Task: estimate the DFT (r2SCAN) result for the (11-1) surface plane of BaMoO6Se (P21/c, No. 14) (terminated by O over BaOSe and O, from the bulk band edges).
Answer: electron affinity 3.13 eV

Q: What does DFT (r2SCAN) give for the (Mg_Si–C_O) defect complex in α-quartz silica (P3221, No. 154) (remark: C_O–Mg_Si(-3) may not be converged)?
A: The triple acceptor level (2-/3-) above E_v is 5.53 eV.